Simulation summary

We ran DFT-HSE06 on the complex formed by Ca incorporated on the Al sublattice and an Al-site vacancy (Ca_Al–V_Al) in wurtzite aluminum nitride (P6_3mc, No. 186) (overall spin moment 2 μB when the defect charge is -2, 1 μB when it is -3, metastable arrangement when it is -2) (remark: the pair isn't bound at some charges; the carrier changes its orbital on the way; from an extrapolated curve; such barriers missed their lab check, and real ones can be far lower) and found that its E_b,n (classical, CC diagram, q = -2 before capture) is 1.54 eV and its classical hole trapping barrier from configuration-coordinate potential energy curves, defect charge -3 before capture is 1.66 eV. When Sb incorporated on the Mg sublattice (Sb_Mg) in ordered Mg0.5Zn0.5Se (P-4m2, No. 115) (chemically ordered alloy) is calculated with DFT-HSE06 (remark: a charge may not be stable), the most positive thermodynamically stable charge state is 3 e. We ran DFT-r2SCAN on an O atom (bonded to 2 Ga and 1 Zn; 2.87 Å from the defect) at an O vacancy holding one H (charge +1; as H on metal; the missing O was bonded to 2 Ga and 2 Zn; nearest metals Zn at 1.8 Å, Ga at 1.9 Å, Ga at 2.4 Å, Zn at 2.4 Å and Ga at 3.5 Å) in amorphous In-Ga-Zn-O (In:Ga:Zn = 1:3:6) (remark: such values missed their lab check; a learned potential made the glass) and found that its ¹⁷O quadrupolar coupling constant C_Q is 5.78 MHz and its EFG asymmetry parameter η is 0.38. When the complex formed by N incorporated on the O sublattice and Si incorporated on the Ge sublattice (N_O–Si_Ge) in argutite (germanium dioxide) (charge 0, spin 1/2, about C2v symmetry, nucleus: Ge with 6 O at 1.88 to 1.93 Å, 4.41 Å from the atom with the most spin) is calculated with r2SCAN on HSE06 geometries, the ⁷³Ge quadrupolar coupling constant is 16.2 MHz and the spin density integrated over the atom's Voronoi cell is -0.001 electrons. When the Ru(10-11) slab with a single Ti-for-Ru substitution at 2.3 Å depth is calculated with rev-vdW-DF2, the height of the titanium atom over the uppermost atoms of the pristine surface is -2.22 angstrom, the Ti offset from the lattice site is 0.05 angstrom, the minimum Ti–Ru interatomic distance is 2.50 angstrom, the Bader charge on Ti is 1.29 e and the maximum displacement of the host atoms is 0.05 angstrom. We ran r2SCAN+rVV10 on a substrate-free HfO2 film 6 cation layers thick, cut parallel to the (111) plane of the monoclinic P21/c crystal (bare, 1 Si_Hf per 49 Å² cell, dopants in the middle layers) (remark: not checked against measurements) and found that its site-averaged silicon effective coordination number is 5.3, its average nearest-neighbor bond length of Si is 1.822 angstrom, its average Bader effective charge of Si is 3.20 e and its mean change in the vectors of bonds distant from the dopant sites is 0.05 angstrom. When Cu on Zn's site next to interstitial Li in wurtzite ZnO (P63mc) (charge +1, spin 1/2, about C1 symmetry, nucleus: O with 1 Cu at 1.96 Å and 3 Zn at 2.00 to 2.02 Å, 1.96 Å from the atom with the most spin) is calculated with DFT-HSE06, the isotropic ¹⁷O HFCC is -34.7 MHz, the anisotropic ¹⁷O hyperfine coupling constant b (A∥ = a + 2b) is -13.8 MHz, the ¹⁷O quadrupolar coupling constant C_Q is -1.97 MHz, the EFG asymmetry parameter η is 0.32, the spin density integrated over the atom's Voronoi cell is 0.076 electrons and the integrated s spin density inside the atomic PAW sphere is 0.005 electrons. When the etch step (*O)SiF3 + CHF3(g) → *OCHF2 + SiF4(g) (CHF3 breaking the last Si-O back bond; once the site has reacted with 2 HF) on amorphous SiO2 with 4.1 OH per nm² (at the Si that starts bonded to F at 1.56, F at 1.57, F at 1.57 and O at 1.60 Å, whose 1.60 Å bond breaks, 1.45 nm² cell) is calculated with HSE06-D3(BJ)//r2SCAN+rVV10 (remark: not checked against measurements; one patch of a glass that a learned potential made; one site of one small amorphous model; the surface is metastable, as it has a lower form), the E_ads of the reactant (negative if bound) is -0.23 eV, the reaction energy from separated reactants to separated products is 0.26 eV, the ΔE on going from isolated reactants to isolated products at the preferred site among those tested is -0.04 eV and the relative energy of the adsorbed product state (separated reactants = 0) is -0.03 eV. When a 4-layer stack of WSi2N4 in AbBcBbA CaAbAaC AbBcBbA BcCaCcB stacking (stacking notation starts at the bottom, capitals mark anions) is calculated with rev-vdW-DF2 (remark: not checked against measurements), the V_2 − V_1 (mean electrostatic potential at each layer's atoms, layers numbered from the bottom) is -132.2 mV, the V_3 − V_2 (mean electrostatic potential at each layer's atoms, layers numbered from the bottom) is 136.3 mV and the V_4 − V_3 (mean electrostatic potential at each layer's atoms, layers numbered from the bottom) is 135.6 mV. We ran harmonic transition-state theory on rev-vdW-DF2 on AlI3* → AlI2* + I* on Al/Ni-terminated NiAl(110) with 8.5 preadsorbed CO per nm² (slab area 0.94 × 10⁻¹⁴ cm² per cell) (remark: this method missed its lab check on clean surfaces' barriers; any barrier to entering the layer is left out; may be too fast, as any rise to the separated fragments isn't counted) and found that its log10 of the reactive sticking probability at 300 °C, assuming no blocking by the layer is -7.4. We ran HISS on C on Si's site near the interface of SiO2 on Si(001) (model 3) (within a-SiO2, 1.4 Å beyond interface 2, first shell of 4 O) (remark: one site in one model; shallow levels aren't counted) and found that its single stable charge state over the full range of E_F in the Si gap is 0.00 e. When a loss peak (mostly the symmetric C-H stretch of CH3 bonded to N) in the infrared difference spectrum (after less before, reacting groups only, field normal to the surface, 20 cm-1 line width) of the step N-Hf(NH2)(NEtMe)2* + NH3 → N-Hf(NH2)2(NEtMe)* + HNEtMe (earlier: Hf(NEtMe)4 binds at N-H and loses NEtMe as HNEtMe, then NH3 replaces the grafted group's NEtMe with NH2, releasing HNEtMe) on β-Si3N4(0001) covered with NH2 (6.0 nm⁻²) and NH (6.0 nm⁻²) (computational cell 1.5 nm² in area) is calculated with r2SCAN+rVV10 (remark: such values missed their lab check in r2SCAN+rVV10; the product may have lower forms), the vibrational frequency in the harmonic approximation is 2920 cm⁻¹. We ran rev-vdW-DF2//r2SCAN+rVV10 on the etch step (*C)Si(OH)3 + H2O(g) + H2O(g) → *CH + H2O(g) + Si(OH)4(g) (H2O breaking the last Si-C back bond, with a second H2O as the proton's relay; once the site has reacted with 2 H2O) on 4H-SiC(0001) with a single hydrogen atom chemisorbed on each first-layer Si atom (simulation box with 0.98 nm² in-plane area) (remark: r2SCAN+rVV10 missed its lab check on barriers; may include the relief of strain in an etched pit; on the hexagonally stacked one of this polytype's two terraces; other bonds change too) and found that its reverse barrier height measured from the adsorbed product state is 4.51 eV. When Br loss from MoBr4* to form MoBr3* and Br* on the Si-terminated (112) facet of tetragonal-phase MoSi2 already carrying 16.9 Si adatoms per nm² (slab area 1.24 × 10⁻¹⁴ cm² per cell) is calculated with rev-vdW-DF2 (remark: this method missed its lab check on clean surfaces' barriers; the layer has a lower arrangement that the search missed; the saddle has no imaginary mode on a rigid slab; the surface itself rearranges; counts from the reactant's rearranged layer), the E_TS relative to the gas-phase reactant is -2.91 eV. We ran rev-vdW-DF2 on an ordered monolayer of the thiol C12H26S (R-SH → RS* + ½ H2, R = dodecyl) on unmodified nickel (111) (4.81 molecules per square nanometre, with 1 in the computational cell) and found that its N_gauche in the tails is 0 per cell, its average number of bonds to the surface is 3 per molecule and its bond length ⟨r(S_mol–Ni_surf)⟩ is 2.37 angstrom. We ran PBEsol ΔSCF on r2SCAN geometries on an O atom (bonded to 1 Al at 1.81 Å and 2 Hf at 1.96 to 2.12 Å; bonded to the added Al; 2.0 Å into the monoclinic HfO2(001) from the electrode's outer plane) at Al on Ta's site (0.3 Å outside the electrode's outer plane) in a stack of TaN(001)/monoclinic HfO2(001)/TaN(001) (remark: atoms' shifts narrowly missed their lab check; one small model of the interface; the stack has a lower, rebuilt form; includes a wider rearrangement of the stack; the shift's zero is unsure by a few tenths of an eV) and found that its BE(O 1s) − mean BE(O 1s in defect-free monoclinic HfO2(001), 3–5.5 Å from the metal) is 0.37 eV, its O 1s ΔBE, initial-state part (ref. mean line 3–5.5 Å from the metal in defect-free m-HfO2(001)) is 0.16 eV and its final-state relaxation contribution to the O 1s binding energy shift relative to the average for atoms 3 to 5.5 Å from the metal in pristine monoclinic HfO2(001) is 0.21 eV. When a surface O atom (bonded to 3 Zr, and to Al of the adsorbate; 0.5 Å below the adsorbate-free surface's top heavy atom) beside intact adsorbed AlMe2(OiPr) on clean monoclinic ZrO2(-111) slab (coverage 0.75 × 10¹⁴ cm⁻²) is calculated with PBEsol ΔSCF on r2SCAN+rVV10 geometries (remark: its lab check passed, but had no case like this), the O 1s core-level binding energy (CLBE, from the surface's pre-adsorption vacuum level, aligned to one measured peak) is 535.72 eV and the XPS chemical shift of O 1s from the substrate component is 0.38 eV. We ran transition-state theory with Eckart tunneling on ωB97M-V//ωB97X-D3(BJ) on the metathesis reaction TaH3Cl2 + SiH4 → TaH4Cl + SiH3Cl in the gas phase (remark: not checked against measurements) and found that its log10 of the fraction of collisions leading to reaction at 100 °C (high-pressure limit) is -16.7, its log10 of the fraction of collisions leading to reaction at 200 °C (high-pressure limit) is -14.2, its log10 of the fraction of collisions leading to reaction at 300 °C (high-pressure limit) is -12.6 and its log10 of the fraction of collisions leading to reaction at 400 °C (high-pressure limit) is -11.4. When the complex formed by the H interstitial and an O self-interstitial (H_i–O_i) in bixbyite indium oxide (Ia-3, No. 206) (overall spin moment 0 μB when the defect charge is +1, 1 μB when it is 0, metastable arrangement when it is +1) is calculated with DFT-r2SCAN (remark: one charge is never the lowest (negative U); one vibration describes it poorly; from an extrapolated curve; such values missed their lab check), the Huang–Rhys factor in charge state +1, starting from the geometry of charge state 0 is 36 and the Huang–Rhys factor in charge state 0, starting from the geometry of charge state +1 is 110. When polar orthorhombic (Pca21) HfO2 with Al on 6.25% of the cation sites and W on 3.12% of the cation sites (stress-free, one quasi-random Hf29Al2WO64 cell, uniform polarization reversal through the tetragonal structure) is calculated with HSE06 on r2SCAN+rVV10 geometries (remark: not checked against measurements; the tetragonal structure is distorted), the ferroelectric switching energy barrier is 35.9 meV per formula unit. We ran RPBE//rev-vdW-DF2 on the reaction Si(CH3)(N(C(CH3)(NCH3))(CH3))* → Me-amd* + SiCH3* on Co(0001) (Me-amd: N,N'-dimethylacetamidinate) and found that its forward activation barrier from the adsorbed reactant is 0.23 eV. We ran RPBE//rev-vdW-DF2 on an adlayer of CH2CHCH2 on Al-terminated Ni2Al3(10-11) (1.21 nm² cell) (remark: not checked against measurements; a forced packing, past saturation) and found that its mean formation energy per adsorbate at 8.3 per nm², against CH4(g) and H2(g) is 4.52 eV. We ran LAK with a full core hole on r2SCAN geometries on an O atom (neighbours Ga at 1.84 Å (which has 4 O), Zn at 1.92 Å (4 O), Zn at 1.92 Å (4 O)) in a-Ga-Zn-O (cation ratio Ga:Zn = 1:2) (quenched, defect-free, sample ID 6, 1 eV broadening applied, energy calibrant: measured ZnO peak) (remark: not checked against measurements; a learned potential made the glass) and found that its O K-edge absorption intensity at the top of peak 1 of 2 (as a cross section) is 0.86 Mb and its O K-edge absorption cross section at the 2nd of 2 peaks is 0.86 Mb. We ran r2SCAN with semicore states on an O atom (bonded to 3 In and 2 Ga at 2.00 to 2.59 Å) in amorphous In-Ga oxide (In:Ga = 3:1) (defect-free, quenched sample 7) (remark: such values missed their lab check; a learned potential made the glass) and found that its ¹⁷O quadrupolar coupling constant C_Q is 2.30 MHz.